With HSE06, we obtain for the (1 1 -1) surface plane of two-layer pseudowollastonite (calcium metasilicate) (outermost layer O, subsurface SiO, O and Ca, from the bulk band edges) an electron affinity of 1.6 eV.
Calculations on dysprosium oxysulfate(0 0 1) in C2/c (outermost layer Dy, subsurface O, from the bulk band edges) with r²SCAN (remark: 4f levels left out) yield an electron affinity of -0.3 eV.
With r²SCAN, we obtain for CuTb2Ge4O12(1 1 0) in P-1 (outermost layer O, subsurface GeO, O and O, from the bulk band edges) (remark: 4f levels left out) an electron affinity of 4.9 eV.
Calculations on the (101) surface of calcium ferrite-type CaAl2O4 in Pnma (ending in O (out of AlO) over half a plane of O, Al (out of AlO) and Ca, from the bulk band edges) with r²SCAN yield an electron affinity of 2.3 eV.